DFT results

Calculations on Pt6SeS5Te6 (P31m) with rev-vdW-DF2 (remark: doubtful: it includes the strain energy of another functional's geometry) yield an excess enthalpy over a mechanical mixture of P-3m1 PtSTe and P-3m1 PtSeTe of 1.360 meV/atom.